First-principles data

DFT (r2SCAN) predicts that the (131) surface of Zr3C2O (space group C2/m) (ending in Zr3C2O over Zr3C2O) has a vacuum work function of 2.57 eV. DFT (r2SCAN) predicts that the (110) surface of AuBe (space group P213) (ending in Be over Be) has a vacuum work function of 4.64 eV. DFT (r2SCAN) gives β-V3S (100) (terminated by 2 V, with V2S2 beneath) a vacuum work function of 3.52 eV. DFT (r2SCAN) gives WBe22 (110) (space group Fd-3m, #227) (terminated by half a layer of Be, with 2 Be and 2 Be beneath) a vacuum work function of 4.68 eV. DFT (r2SCAN) gives Ba2NiO4 (101) (space group I4/mmm, #139) (NiO-terminated, with O beneath) a vacuum work function of 5.71 eV. DFT (r2SCAN) gives the (310) surface of NiCoCr4S8 (space group F-43m) (ending in half a plane of Cr2S4 over 2 S) a vacuum work function of 5.51 eV. DFT (r2SCAN) gives YZnSn (10-10) (space group P6_3/mmc, #194) (terminated by half a layer of Y, with ZnSn beneath) a vacuum work function of 3.29 eV. DFT (r2SCAN) gives the (112) surface of U4Al7Si5 (space group I4/mmm) (ending in U4Al7Si5 over U4Al7Si5) a vacuum work function of 3.83 eV. DFT (r2SCAN) predicts that Pt2CuZn (101) (space group I4/mmm, #139) (terminated by half a layer of Pt, with Zn beneath) has a vacuum work function of 4.79 eV. DFT (r2SCAN) gives Ba3Ta4O12 (310) (space group Im-3m, #229) (terminated by 3 O (out of 4 O), with Ba2Ta2O2 beneath) a vacuum work function of 2.80 eV. DFT (r2SCAN) predicts that ZrMn4Al8 (110) (space group I4/mmm, #139) (terminated by half a layer of Mn, with 2 Al beneath) has a vacuum work function of 4.14 eV. DFT (r2SCAN) gives La6Mg5Ga (001) (space group Cmmm, #65) (terminated by 3 La, with Mg2Ga beneath) a vacuum work function of 2.79 eV. DFT (r2SCAN) predicts that the (111) surface of rock-salt YP (space group Fm-3m) (ending in half a plane of Y over P) has a vacuum work function of 1.78 eV. r²SCAN+rVV10 gives Ce3Al2I2 (20-1) (space group C2/m, #12) (I-terminated, with Ce beneath) a vacuum work function of 2.65 eV. DFT (r2SCAN) predicts that HfGeTe (001) (space group P4/nmm, #129) (Te-terminated, with Hf beneath) has a vacuum work function of 4.67 eV. DFT (r2SCAN) predicts that the (010) surface of YIr2B2 (space group Fddd) (ending in B over YIr2) has a vacuum work function of 4.54 eV.